Calculated properties

r2SCAN+U+rVV10 predicts that Cr3SCl7 (P3m1, trigonal) has an electrons per atom (filled shells, Cr 3d) of 4.5, a band centre from the valence band top (filled shells, Cr 3d) of -2.24 eV, an electrons per atom (filled shells, S 3p) of 4.5, a band centre from the valence band top (filled shells, S 3p) of -1.79 eV, an electrons per atom (filled shells, Cl 3p) of 5.4 and a band centre from the valence band top (filled shells, Cl 3p) of -2.61 eV.
r2SCAN meta-GGA predicts that intermetallic YGaSn2 (P4/mmm, tetragonal) has an electrons per atom (filled shells, Y 4d) of 2.3, a band centre from the Fermi level (filled shells, Y 4d) of -2.84 eV, an electrons per atom (filled shells, Ga 4s) of 1.4, a band centre from the Fermi level (filled shells, Ga 4s) of -5.50 eV, an electrons per atom (filled shells, Ga 4p) of 1.9 and a band centre from the Fermi level (filled shells, Ga 4p) of -3.32 eV.
r2SCAN meta-GGA predicts that intermetallic Fe4Rh2Ir3 (C2/m, monoclinic) has an electrons per atom (filled shells, Fe 3d) of 6.5, a band centre from the Fermi level (filled shells, Fe 3d) of -3.46 eV, an electrons per atom (filled shells, Rh 4d) of 8.3, a band centre from the Fermi level (filled shells, Rh 4d) of -2.99 eV, an electrons per atom (filled shells, Ir 5d) of 8.0 and a band centre from the Fermi level (filled shells, Ir 5d) of -3.40 eV.
r2SCAN meta-GGA predicts that intermetallic Pd5AuIn3 (P63/mcm, hexagonal) has an electrons per atom (filled shells, In 5p) of 2.0 and a band centre from the Fermi level (filled shells, In 5p) of -3.55 eV.
r2SCAN meta-GGA gives Ag2TiV2S6 (C2/m) an electrons per atom (filled shells, Ag 4d) of 9.8, a band centre from the valence band top (filled shells, Ag 4d) of -4.12 eV, an electrons per atom (filled shells, Ti 3d) of 2.6, a band centre from the valence band top (filled shells, Ti 3d) of -3.50 eV, an electrons per atom (filled shells, V 3d) of 3.7 and a band centre from the valence band top (filled shells, V 3d) of -2.20 eV.
r2SCAN+U predicts that potassium copper plutonium oxide (K2CuPu3O12) (P-1, triclinic) has an electrons per atom (filled shells, Pu 5f) of 4.8, a band centre from the valence band top (filled shells, Pu 5f) of -2.32 eV, an electrons per atom (filled shells, O 2p) of 4.5 and a band centre from the valence band top (filled shells, O 2p) of -2.87 eV.
r2SCAN meta-GGA predicts that intermetallic Ba3InGa4 (C2/m, monoclinic) has an electrons per atom (filled shells, Ba 5p) of 5.9, a band centre from the Fermi level (filled shells, Ba 5p) of -13.93 eV, an electrons per atom (filled shells, In 5s) of 1.7, a band centre from the Fermi level (filled shells, In 5s) of -5.09 eV, an electrons per atom (filled shells, In 5p) of 2.5 and a band centre from the Fermi level (filled shells, In 5p) of -0.96 eV.
r2SCAN+rVV10 gives C17H11BCl2F2N2O2 (P-1, triclinic) an electrons per atom (filled shells, C 2p) of 2.7, a band centre from the valence band top (filled shells, C 2p) of -5.23 eV, an electrons per atom (filled shells, H 1s) of 0.7, a band centre from the valence band top (filled shells, H 1s) of -6.21 eV, an electrons per atom (filled shells, B 2p) of 1.1 and a band centre from the valence band top (filled shells, B 2p) of -7.01 eV.
r2SCAN meta-GGA gives La2CuGe6 (Amm2) an electrons per atom (filled shells, La 5d) of 2.3, a band centre from the Fermi level (filled shells, La 5d) of -2.64 eV, an electrons per atom (filled shells, La 4f) of 0.2, a band centre from the Fermi level (filled shells, La 4f) of -1.81 eV, an electrons per atom (filled shells, Cu 3d) of 9.7 and a band centre from the Fermi level (filled shells, Cu 3d) of -3.97 eV.
r2SCAN meta-GGA gives intermetallic GdTi6Sn4 (R-3m, rhombohedral) an electrons per atom (filled shells, Sn 5s) of 1.4, a band centre from the Fermi level (filled shells, Sn 5s) of -7.89 eV, an electrons per atom (filled shells, Sn 5p) of 3.1 and a band centre from the Fermi level (filled shells, Sn 5p) of -2.74 eV.
r2SCAN meta-GGA predicts that plutonium manganese beryllium hydride (PuMnBe2H8) (P-31m, trigonal) has an electrons per atom (filled shells, Pu 6d) of 1.9, a band centre from the valence band top (filled shells, Pu 6d) of -4.26 eV, an electrons per atom (filled shells, Pu 5f) of 5.3, a band centre from the valence band top (filled shells, Pu 5f) of -1.17 eV, an electrons per atom (filled shells, Mn 3d) of 6.3 and a band centre from the valence band top (filled shells, Mn 3d) of -2.10 eV.
r2SCAN+rVV10 predicts that tantalum molybdenum sulfide (TaMoS4) (Pm, monoclinic) has an electrons per atom (filled shells, Ta 5d) of 3.8, an electrons per atom (filled shells, Mo 4d) of 5.1, a band centre from the valence band top (filled shells, Mo 4d) of -2.88 eV, an electrons per atom (filled shells, S 3p) of 4.3 and a band centre from the valence band top (filled shells, S 3p) of -3.14 eV.